RbMg2AsSe (space group I-4m2) / DFT (PBE) / E_f: -0.7 eV/atom